Formula; Space group; Method; Remark; ρph(300 K) in the ab plane [μΩ·cm]; c-axis resistivity due to electron-phonon scattering at room temperature [μΩ·cm]; λ; Electronic mean free path ℓ at room temperature [nm]
Ba₂InO₄ (barium indium oxide); I4/mmm; GGA-PBEsol; doubtful; 92.52; 172.2; 0.309; 2.491